First-principles data

I4_1/a BaMoO4(001) on Pm-3m CsPbCl3(100) by r²SCAN+rVV10 with HSE06 band edges => valence band offset Ev(BaMoO4) − Ev(CsPbCl3) -2.70 eV, conduction band offset Ec(BaMoO4) − Ec(CsPbCl3) 1.27 eV
In0.625Al0.1875Ga0.1875As/AlAs0.625Sb0.375 on InP(001) by HSE06+SOC => conduction band offset Ec(AlAs0.625Sb0.375) − Ec(In0.625Al0.1875Ga0.1875As) 0.679 eV, valence band offset Ev(In0.625Al0.1875Ga0.1875As) − Ev(AlAs0.625Sb0.375) -0.0131 eV, calculated Eg(In0.625Al0.1875Ga0.1875As) 0.856 eV, calculated Eg(AlAs0.625Sb0.375) 1.52 eV
P6_3mc GaN(11-20) on Cmcm InPO4(011) by r²SCAN+rVV10 with HSE06 band edges => valence band offset Ev(GaN) − Ev(InPO4) 2.29 eV, conduction band offset Ec(GaN) − Ec(InPO4) 0.966 eV
Si(111)–Na interface by r²SCAN => interfacial energy σ 0.182 J m⁻²
Pnma SrSnO3(001) with a P6_3/mcm Sc5Si3(10-10) overlayer by r²SCAN+rVV10 with HSE06 band edges (remark: this method failed a lab check: a barrier's change between two metals on one substrate) => electron Schottky barrier -0.493 eV, hole Schottky barrier 4.07 eV
CaSi on CdS(0001) by r²SCAN with HSE06 band edges (remark: this method failed a lab check: a barrier's change between two contacts on one III–V crystal; this method failed a lab check: a barrier's change between two nitrides or other such compounds on Si or Ge) => electron Schottky barrier -0.202 eV, hole Schottky barrier 2.37 eV
Fm-3m MgS(100) on Fd-3m MgSc2S4(100), fit 2 by r²SCAN+rVV10 with HSE06 band edges => valence band offset Ev(MgS) − Ev(MgSc2S4) 0.724 eV, conduction band offset Ec(MgS) − Ec(MgSc2S4) 1.95 eV
Fm-3m CaO(100) with a R-3m Sb(01-15) overlayer by r²SCAN+rVV10 with HSE06 band edges (remark: this method failed a lab check: a barrier's change between two metals on one substrate) => electron Schottky barrier 3.74 eV, hole Schottky barrier 1.57 eV
Fm-3m NaF(100) on R-3m AgInO2(01-12) by r²SCAN+rVV10 with HSE06 band edges => valence band offset Ev(NaF) − Ev(AgInO2) -3.71 eV, conduction band offset Ec(NaF) − Ec(AgInO2) 3.51 eV
ZrTa3Re4 (No. 123) by r²SCAN => modulus of rigidity 131 GPa, E-modulus 340 GPa
P21/m ZrSe3(001) on C2/c Ta2O5(100) by r²SCAN+rVV10 => work of separation 0.359 J m⁻², shortest interatomic distance across the interface 3.07 Å, interface dipole barrier -0.449 eV
F-43m GaN(100) with a Fm-3m TiN(100) overlayer by r²SCAN+rVV10 with HSE06 band edges (remark: this method failed a lab check: a barrier's change between two metals on one substrate) => electron Schottky barrier 1.22 eV, hole Schottky barrier 1.78 eV; vs measured: TiN on GaN: Schottky barrier for electrons = 0.61 eV
LaYScAlO6 (No. 7) by r²SCAN => total magnetic moment per atom 0.0 μB/atom
I4/mmm Sr2TiO4(001) on P4/nmm CaHI(001) by r²SCAN+rVV10 with HSE06 band edges => valence band offset Ev(Sr2TiO4) − Ev(CaHI) 1.74 eV, conduction band offset Ec(Sr2TiO4) − Ec(CaHI) 1.36 eV
C2/m Ni3Sn4(001) on Pm-3m SrTiO3(100) by r²SCAN+rVV10 => shortest interatomic distance across the interface 1.96 Å, interface dipole barrier 0.374 eV
InP(110)–Eu interface by r²SCAN with HSE06 band edges (remark: this method failed a lab check: a barrier's change between two contacts on one III–V crystal; this method failed a lab check: a barrier's change between two nitrides or other such compounds on Si or Ge) => electron Schottky barrier 0.309 eV, hole Schottky barrier 1.03 eV
Pnnm CaCl2(010) on Imma Zn2SnO4(100) [spinel (110)] by r²SCAN+rVV10 with HSE06 band edges => valence band offset Ev(CaCl2) − Ev(Zn2SnO4) 0.801 eV, conduction band offset Ec(CaCl2) − Ec(Zn2SnO4) 5.03 eV
Fe(110) on ZnWO4(010) (wolframite structure) by r²SCAN+rVV10 (remark: this method failed a lab check: a work of adhesion's change between two substrates) => work of separation 1.52 J m⁻², work of adhesion Wad (at most 2γ_metal) 1.52 J m⁻², contact angle 118 deg
Fm-3m AgBr(100) on P-3m1 La2O2S(0001), lattice match 3 by r²SCAN+rVV10 with HSE06 band edges => valence band offset Ev(AgBr) − Ev(La2O2S) 0.472 eV, conduction band offset Ec(AgBr) − Ec(La2O2S) -1.67 eV
P6_3mc AlN(11-20) on Pmc2_1 InGaN2(010) [wurtzite (10-10)] by r²SCAN+rVV10 => work of separation 2.01 J m⁻², shortest interatomic distance across the interface 1.57 Å, interface dipole barrier -0.413 eV
I-42m Zr3GeO8(001) on P2/c ScTaO4(010) by r²SCAN+rVV10 => work of separation 2.44 J m⁻², shortest interatomic distance across the interface 2.11 Å, interface dipole barrier 0.861 eV
P3221 SiO2(10-11) on Aea2 Si2CN4(100), fit 2 by r²SCAN+rVV10 => work of separation 2.49 J m⁻², shortest interatomic distance across the interface 1.61 Å, interface dipole barrier -0.424 eV
In0.125Al0.75Ga0.125N/AlN heterojunction (substrate: AlN(10−10)) by HSE06+SOC => conduction band offset Ec(AlN) − Ec(In0.125Al0.75Ga0.125N) 0.926 eV, calculated Eg(In0.125Al0.75Ga0.125N) 4.23 eV, calculated Eg(AlN) 5.64 eV
Pnma SrSnO3(010) with a Pnma Cr3C2(100) overlayer by r²SCAN+rVV10 with HSE06 band edges (remark: this method failed a lab check: a barrier's change between two metals on one substrate) => electron Schottky barrier 0.0175 eV, hole Schottky barrier 3.56 eV
RaLaFe2O5 (No. 123) by r²SCAN => energetic preference for ferromagnetism over the lowest-lying alternative ordering -174 meV per magnetic atom
Pnma NiSi(011) on Fm-3m CdF2(111) by r²SCAN+rVV10 => shortest interatomic distance across the interface 1.66 Å, interface dipole barrier 0.368 eV
F-43m CdS(110) with an I4/mmm La2BiO2(101) overlayer by r²SCAN+rVV10 with HSE06 band edges (remark: this method failed a lab check: a barrier's change between two metals on one substrate) => electron Schottky barrier 0.641 eV, hole Schottky barrier 1.47 eV
P41212 SiO2(101) on I-42d AgGaS2(110) by r²SCAN+rVV10 with HSE06 band edges => valence band offset Ev(SiO2) − Ev(AgGaS2) -2.86 eV, conduction band offset Ec(SiO2) − Ec(AgGaS2) 2.42 eV
P4/mmm FePt(001) on Fm-3m NaCl(100) by r²SCAN+rVV10 => shortest interatomic distance across the interface 2.92 Å, interface dipole barrier 1.29 eV
CaZr0.5Ge0.5O3/Ba0.5Sr0.5TiO3 heterojunction (substrate: CaZr0.5Ge0.5O3(001)) by a dielectric-dependent hybrid+SOC (remark: this method failed a lab check: barrier for electrons) => conduction band offset Ec(Ba0.5Sr0.5TiO3) − Ec(CaZr0.5Ge0.5O3) -2.47 eV
2D heterostructure HfS3/MoTeSe by HSE06 with r²SCAN's spin-orbit shift => calculated Eg(MoTeSe) 1.59 eV, calculated Eg(HfS3) 1.94 eV
NbN(110) (rock salt structure) with a Pb(111) overlayer by r²SCAN+rVV10 => interfacial distance 2.47 Å